Calculated properties

SCAN+rVV10 gives cubic Ag12InAu3 (Im-3m, No. 229) (remark: doubtful: it includes the strain energy of another functional's geometry) an energy of mixing from Ag3In and Ag3Au in the Pm-3m structure of -3.311 meV/atom.